When a neutral Zn vacancy in LaZnGa3 in P-1 (30-atom cell) is calculated with r2SCAN meta-GGA, the electronic density of states near the Fermi level (within about 0.4 eV) is 0.302 states/eV per atom.

When Ni substituting for Ga in D03 Fe3Ga in Fm-3m (12.5% Ni) is calculated with r2SCAN meta-GGA, the electronic density of states near the Fermi level (within about 0.4 eV) is 0.740 states/eV per atom, the spin polarization near E_F is -55.83 %, the net magnetic moment of the simulation cell (spin only) is 63.77 μ_B and the maximum site-projected spin moment is 2.864 μ_B.

We ran HSE06 hybrid DFT on Nb4W2Mo3 in P-3m1 (remark: doubtful: the average over energy may be far from the value at the Fermi level itself, and can even change the other way) and found that its electronic density of states near the Fermi level (within about 0.4 eV) is 0.477 states/eV per atom.

When Zn substituting for In in Hf4In2BN in P-3m1 (1 in 8) is calculated with DFT (PBEsol), the electronic density of states near the Fermi level (within about 0.4 eV) is 0.426 states/eV per atom.

When Mg2HfZrRh4 in P4/mmm is calculated with r2SCAN+rVV10, the electronic density of states near the Fermi level (within about 0.4 eV) is 0.274 states/eV per atom.

We ran r2SCAN meta-GGA on hexagonal Cu2Nb in P63/mmc, #194 and found that its electronic density of states near the Fermi level (within about 0.4 eV) is 1.052 states/eV per atom.

When CaLa3Bi4 in Pm-3m is calculated with DFT (PBEsol), the electronic density of states near the Fermi level (within about 0.4 eV) is 0.707 states/eV per atom.

When Fe3PtNi3 in I4mm is calculated with GAM, the electronic density of states near the Fermi level (within about 0.4 eV) is 0.989 states/eV per atom, the spin polarization near E_F is -65.93 % and the maximum site-projected spin moment is 2.935 μ_B.

When neutral Ti on the Ir site (Ti_Ir) in trigonal IrTiSi in P31m, #157 (cell size N_atoms = 27) is calculated with HSE06 hybrid DFT (remark: doubtful: the average over energy may be far from the value at the Fermi level itself, and can even change the other way), the electronic density of states near the Fermi level (within about 0.4 eV) is 0.332 states/eV per atom.

When a neutral O interstitial defect (O_i) in triclinic Mo3TiSe7Te in P1, #1 (cell size N_atoms = 24) is calculated with r2SCAN meta-GGA (remark: doubtful: the average over energy may be far from the value at the Fermi level itself, and can even change the other way), the electronic density of states near the Fermi level (within about 0.4 eV) is 0.156 states/eV per atom.

We ran HSE06 hybrid DFT on a Sn-on-Al substitution (Sn_Al) (next to 10 Al and 3 Co) in hexagonal Al5Co2 in P63/mmc, #194 (1 of 20 replaced) and found that its electronic density of states near the Fermi level (within about 0.4 eV) is 0.190 states/eV per atom.

We ran HSEsol on cubic Cr4TaTi in F-43m, #216 and found that its electronic density of states near the Fermi level (within about 0.4 eV) is 0.401 states/eV per atom.